Calculated properties

YFe2Ge2 (I4/mmm), (001) surface by r2SCAN => surface energy 1.62 J/m²
MgB2O4 (Pccn), (010) surface by r2SCAN => surface energy 0.41 J/m²